DFT results

Bi₂FeGaO₆ (P1) | Boltzmann equation in r2SCAN+U (remark: without scattering by spins) | ratio of maximum to minimum directional lattice thermal conductivity at room temperature from the Boltzmann transport equation with r2SCAN+U: 2.31 | lowest directional κL at room temperature (r2SCAN+U, phonon BTE): 1.16 W/mK | r2SCAN+U direction-averaged lattice thermal conductivity κL at room temperature: 1.92 W/mK
Zr₈C₃N₄ (C2/m) | r2SCAN | degree of current spin polarization (negative when minority-spin dominated): 0.00 % | ωp,min over all directions: 3.42 eV | maximum directional plasma frequency ωp,max: 3.76 eV | ρλ product: 24.2 10⁻¹⁶ Ω m² | ρλ figure of merit along the optimum axis: 21.3 10⁻¹⁶ Ω m² | resistivity × electron MFP, worst axis: 27.9 10⁻¹⁶ Ω m²
HoFe₂Ge₂ (I4/mmm) | r2SCAN+DMFT at 600 K with a fixed double counting, paramagnetic, from the conductivity under 0.5 eV | effective plasma frequency ωp from the DMFT optical spectral weight below 0.5 eV: 3.39 eV
(0001) Sb₁₀Te₃ surface (R3̄m) | r2SCAN+D4 | vacuum work function: 4.24 eV
Li₄GeO₄ (Cmcm) | r2SCAN | net magnetic moment μ: 0.00 μB per atom
ilmenite-type NiMnO3 (R-3) | r2SCAN+U | maximum local moment m_max: 2.57 μB | μ0M: 0.25 T | energy gain of the FM state over the most stable alternative spin configuration: -62 meV per magnetic atom; vs measured: ordered moment 2.2 μB (for Mn, neutron diffraction), saturation magnetisation 0.126 T (ilmenite, 298 K)
La₂Sn₂O₇ pyrochlore | HSE06 | optical permittivity ε_opt: 3.97 | lowest optical phonon frequency ω_opt(Γ): 64 cm⁻¹ | highest zone-centre phonon wavenumber with the longitudinal-optical (LO) correction: 699 cm⁻¹
(202̄5) La₂Pd₃Si surface (R3̄m) | r2SCAN | γ_surf: 0.91 J m⁻²
LuIr₇ (Fm3̄m) | r2SCAN | K0: 310 GPa
Sc₅Tl₂Bi₂ (Cmce) | r2SCAN+rVV10 (remark: the magnetic order is undecided) | net magnetic moment μ: 0.11 μB per atom
(111) YSc₂S₄ surface (Cmmm) | r2SCAN | vacuum work function: 3.85 eV
Ca₅In₂As₆ (Pbam) | r2SCAN+rVV10 | ρ: 4.49 g cm⁻³ | E_compound − E_competing phases: -3 meV/atom | E_coh per atom: 3.79 eV per atom
InGa4Sb5 (Imm2) | r2SCAN+rVV10 | K0: 53 GPa
Ca₄TeSe₃ (R3m), temperature: 300 | HSE06 | c-axis lattice thermal conductivity at room temperature from the Boltzmann transport equation with HSE06: 1.93 W/mK
L12 AgAu3 (Pm-3m), start: r²SCAN | G0W0 from r2SCAN | Z(EF) from r2SCAN-based G0W0: 0.78 | reduction in band dispersion at EF by G₀W₀ corrections to r²SCAN: -2 % | G0W0 occupied bandwidth (r2SCAN starting point): 9.49 eV
Cd5Se4S (R3m) | r2SCAN+rVV10 | ρ: 5.46 g cm⁻³ | E_compound − E_competing phases: 5 meV/atom | E_coh per atom: 2.79 eV per atom
LiSnI₃ (Cmc2₁) | HSE06+D3 | formation energy per atom: -0.83 eV per atom
GdBi₃Fe₄O₁₂ (Pm) | HSE06 | theoretical direct gap Eg^dir: 3.19 eV
MnFeB₂ (Pmc2₁), double counting: fixed, bands: r2scan, kelvin: 600 | r2SCAN+DMFT at 600 K with a fixed double counting | relative change in resistivity for a tenfold reduction in the assumed scattering rate: 14 % | DMFT electronic thermal conductivity κe at 600 K: 13.07 W/mK
(201) Ti₃Ta₂C₄ surface (C2/m) | r2SCAN | vacuum work function: 3.81 eV
AgBi₃O₆ (P2/m) | HSEsol, of the electrons alone, at long wavelengths | index of refraction: 2.530 | birefringence: 0.276
Cs2AgBiCl6 double perovskite (Fm-3m) | r2SCAN+rVV10 | net magnetic moment μ: 0.00 μB per atom
MgBe₂Se₃ (Cc) | r2SCAN+rVV10 | V/N: 19.8 Å³ per atom
GaAlSb2 (P-4m2) | r2SCAN (remark: without LO-TO splitting) | highest-frequency Γ mode without LO–TO splitting: 329 cm⁻¹